Crystal & System & Functional & Remark & Result \\
\hline
reduced-density amorphous InGaZnO4 (ρ = 5.53 g cm⁻³) & O atom (bonded to 1 In, 1 Ga and 2 Zn; 3.21 Å from the defect) at an O vacancy holding one H (charge +1; as H on metal; the missing O was bonded to 3 Ga and 1 Zn; nearest metals Ga at 2.1 Å, Zn at 2.2 Å, Ga at 2.4 Å, Ga at 2.5 Å and Ga at 3.1 Å) & LAK on r2SCAN geometries & such values missed their lab check; a learned potential made the glass; the structure isn't a minimum in HSE06 & ¹⁷O quadrupolar coupling constant C_Q 2.00 MHz \\
Ga2O3 in the amorphous phase & O atom (bonded to 3 Ga at 1.83 to 1.95 Å), quenched, defect-free, sample ID 2 & LAK on r2SCAN geometries & such values missed their lab check; a learned potential made the glass & ¹⁷O quadrupolar coupling constant C_Q 6.42 MHz \\
non-crystalline In-Zn oxide of metal composition In:Zn = 1:5 & O atom (bonded to 1 In and 3 Zn; 3.15 Å from the defect) at an O vacancy holding one H (charge +1; as H on metal; the missing O was bonded to 4 Zn; nearest metals Zn at 1.8 Å, Zn at 1.8 Å, Zn at 2.4 Å, Zn at 2.9 Å and Zn at 3.1 Å) & DFT-r2SCAN & such values missed their lab check; a learned potential made the glass & ¹⁷O quadrupolar coupling constant C_Q -2.13 MHz; EFG asymmetry parameter η 0.49 \\
amorphous In-Ga-Zn oxide (In:Ga:Zn = 4:2:3) & O atom (bonded to 3 In and 1 Ga; 3.05 Å from the defect) at an O vacancy holding one H (charge +1; as H on metal; the missing O was bonded to 3 In; nearest metals In at 2.0 Å, In at 2.2 Å, In at 2.2 Å, Ga at 3.0 Å and Zn at 3.1 Å) & DFT-r2SCAN & such values missed their lab check; a learned potential made the glass & ¹⁷O quadrupolar coupling constant C_Q 2.75 MHz; EFG asymmetry parameter η 0.87 \\
amorphous In-Zn oxide (In:Zn = 1:1) & O atom (bonded to 1 In and 3 Zn; 3.84 Å from the defect) at interstitial H (charge -1; as a hydroxyl; nearest metals Zn at 2.7 Å, In at 2.7 Å, In at 2.8 Å, Zn at 2.8 Å and In at 3.0 Å) & LAK on r2SCAN geometries & such values missed their lab check; a learned potential made the glass; it may ionize in a larger cell; metals trap two of the electrons, and in HSE06 such forms are almost never as stable as charge +1; includes a lasting rearrangement of the glass & ¹⁷O quadrupolar coupling constant C_Q -1.55 MHz \\
non-crystalline Ga-Zn oxide of metal composition Ga:Zn = 5:1 & O atom (bonded to 4 Ga at 1.84 to 2.30 Å), quenched, defect-free, sample ID 2 & LAK on r2SCAN geometries & such values missed their lab check; a learned potential made the glass & ¹⁷O quadrupolar coupling constant C_Q 2.58 MHz \\
amorphous In-Ga oxide (In:Ga = 1:1) & O atom (bonded to 1 In and 2 Ga at 1.84 to 2.11 Å), defect-free, quenched sample 1 & HSE06 on r2SCAN geometries & such values missed their lab check; a learned potential made the glass & ¹⁷O quadrupolar coupling constant C_Q 5.43 MHz \\
a-InGaZnO (In:Ga:Zn = 1:3:2) & O atom (bonded to 2 Ga and 1 Zn; 3.60 Å from the defect) at interstitial H (charge -1; as a hydroxyl; nearest metals Ga at 2.4 Å, Ga at 2.5 Å, Ga at 2.5 Å, Ga at 2.7 Å and In at 3.3 Å) & DFT-r2SCAN & such values missed their lab check; a learned potential made the glass; it may ionize in a larger cell; metals trap two of the electrons, and in HSE06 such forms are almost never as stable as charge +1 & ¹⁷O quadrupolar coupling constant C_Q 4.88 MHz; EFG asymmetry parameter η 0.13 \\
a-InGaZnO (In:Ga:Zn = 2:2:1) & O atom (bonded to 3 In and 1 Zn; 3.80 Å from the defect) at interstitial H (charge -1; as H on metal; nearest metals Zn at 1.9 Å, In at 1.9 Å, In at 2.1 Å, In at 3.2 Å and In at 3.3 Å) & LAK on r2SCAN geometries & such values missed their lab check; a learned potential made the glass; usually not the lowest form at this charge & ¹⁷O quadrupolar coupling constant C_Q -1.07 MHz \\
amorphous In-Ga-Zn oxide (In:Ga:Zn = 2:1:1) & O atom (bonded to 4 In at 2.13 to 2.38 Å), defect-free, quenched sample 7 & HSE06 on r2SCAN geometries & such values missed their lab check; a learned potential made the glass; the sign means little, as η is near 1 & ¹⁷O quadrupolar coupling constant C_Q 1.01 MHz \\
a-InGaZnO (In:Ga:Zn = 2:1:3) & O atom (bonded to 2 In and 1 Ga; 3.15 Å from the defect) at an O vacancy (charge 0; the missing O was bonded to 2 In, 1 Ga and 1 Zn; nearest metals In at 1.9 Å, In at 2.2 Å, Ga at 2.4 Å, Zn at 3.0 Å and Zn at 3.4 Å) & HSE06 on r2SCAN geometries & such values missed their lab check; a learned potential made the glass; includes a lasting rearrangement of the glass; the sign means little, as η is near 1 & ¹⁷O quadrupolar coupling constant C_Q -4.71 MHz \\
amorphous In-Ga-Zn oxide (In:Ga:Zn = 5:1:6) & O atom (bonded to 3 In and 1 Zn; 2.63 Å from the defect) at interstitial H (charge -1; as H on metal; nearest metals In at 1.8 Å, Zn at 2.2 Å, Zn at 2.5 Å, Zn at 3.2 Å and In at 3.3 Å) & HSE06 on r2SCAN geometries & such values missed their lab check; a learned potential made the glass; usually not the lowest form at this charge & ¹⁷O quadrupolar coupling constant C_Q -2.52 MHz \\
amorphous In-Ga-Zn oxide (In:Ga:Zn = 1:1:2) & O atom (bonded to 2 In, 1 Ga and 1 Zn; 3.82 Å from the defect) at an O vacancy holding two H (charge 0; as two H on metals; the missing O was bonded to 3 In and 1 Zn; nearest metals In at 2.1 Å, Zn at 2.3 Å, In at 2.5 Å, In at 2.6 Å and Zn at 3.4 Å) & DFT-r2SCAN & such values missed their lab check; a learned potential made the glass; includes a lasting rearrangement of the glass & ¹⁷O quadrupolar coupling constant C_Q -3.17 MHz; EFG asymmetry parameter η 0.54 \\
non-crystalline In-Zn oxide of metal composition In:Zn = 2:1 & O atom (of a hydroxyl; neighbours In at 2.16 Å (which has 6 O), In at 2.30 Å (6 O); H at 0.984 Å; 0.98 Å from the defect) at interstitial H (charge -1; as a hydroxyl; nearest metals Zn at 2.2 Å, In at 2.6 Å, Zn at 2.9 Å, In at 3.1 Å and In at 3.1 Å) & LAK on r2SCAN geometries & such values missed their lab check; a learned potential made the glass; the structure isn't a minimum in HSE06; it may ionize in a larger cell; metals trap two of the electrons, and in HSE06 such forms are almost never as stable as charge +1; includes a lasting rearrangement of the glass & ¹⁷O quadrupolar coupling constant C_Q -6.64 MHz; EFG asymmetry parameter η 0.50 \\
non-crystalline Ga-Zn oxide of metal composition Ga:Zn = 1:2 & O atom (bonded to 1 Ga and 3 Zn; 3.70 Å from the defect) at an O vacancy (charge +2; the missing O was bonded to 1 Ga and 2 Zn; nearest metals Zn at 2.1 Å, Ga at 2.5 Å, Zn at 2.5 Å, Ga at 2.6 Å and Ga at 3.7 Å) & LAK on r2SCAN geometries & such values missed their lab check; a learned potential made the glass; the sign means little, as η is near 1 & ¹⁷O quadrupolar coupling constant C_Q -2.17 MHz \\
non-crystalline In-Ga oxide of metal composition In:Ga = 1:2 & O atom (bonded to 4 In at 2.11 to 2.29 Å), quenched, defect-free, sample ID 2 & DFT-r2SCAN & such values missed their lab check; a learned potential made the glass & ¹⁷O quadrupolar coupling constant C_Q 2.48 MHz; EFG asymmetry parameter η 0.80 \\
a-InGaZnO (In:Ga:Zn = 3:1:1) & O atom (bonded to 2 In and 1 Ga; 3.84 Å from the defect) at interstitial H (charge +1; as a hydroxyl; nearest metals In at 2.5 Å, Zn at 2.6 Å, In at 2.8 Å, In at 2.8 Å and Zn at 2.8 Å) & DFT-r2SCAN & such values missed their lab check; a learned potential made the glass; includes a lasting rearrangement of the glass & ¹⁷O quadrupolar coupling constant C_Q -3.35 MHz; EFG asymmetry parameter η 0.85 \\
non-crystalline Ga-Zn oxide of metal composition Ga:Zn = 2:1 & O atom (bonded to 2 Ga and 1 Zn at 1.85 to 1.94 Å), quenched, defect-free, sample ID 1 & r2SCAN with semicore states & such values missed their lab check; a learned potential made the glass & ¹⁷O quadrupolar coupling constant C_Q 5.72 MHz \\
amorphous In-Ga-Zn oxide (In:Ga:Zn = 1:2:1) & O atom (bonded to 2 Ga and 2 Zn; 3.75 Å from the defect) at interstitial H (charge +1; as a hydroxyl; nearest metals Ga at 2.4 Å, Ga at 2.4 Å, Ga at 2.7 Å, Ga at 2.8 Å and Ga at 3.2 Å) & LAK on r2SCAN geometries & such values missed their lab check; a learned potential made the glass; includes a lasting rearrangement of the glass & ¹⁷O quadrupolar coupling constant C_Q 3.77 MHz \\
a-InGaZnO (In:Ga:Zn = 1:4:1) & O atom (bonded to 1 In, 2 Ga and 1 Zn at 1.97 to 2.07 Å), quenched, defect-free, sample ID 1 & r2SCAN with semicore states & such values missed their lab check; a learned potential made the glass & ¹⁷O quadrupolar coupling constant C_Q 2.79 MHz \\
a-InGaZnO (In:Ga:Zn = 4:1:1) & O atom (bonded to 2 In and 1 Ga; 3.80 Å from the defect) at interstitial H (charge +1; as a hydroxyl; nearest metals Ga at 2.4 Å, In at 2.7 Å, In at 2.7 Å, Ga at 2.9 Å and Ga at 3.1 Å) & LAK on r2SCAN geometries & such values missed their lab check; a learned potential made the glass & ¹⁷O quadrupolar coupling constant C_Q 4.65 MHz \\
a-InGaZnO (In:Ga:Zn = 1:3:6) & O atom (bonded to 4 Zn; 3.29 Å from the defect) at an O vacancy (charge 0; the missing O was bonded to 1 In, 1 Ga and 2 Zn; nearest metals Ga at 1.7 Å, Zn at 1.7 Å, Zn at 1.9 Å, In at 2.8 Å and Ga at 3.5 Å) & DFT-r2SCAN & such values missed their lab check; a learned potential made the glass & ¹⁷O quadrupolar coupling constant C_Q 1.61 MHz; EFG asymmetry parameter η 0.70 \\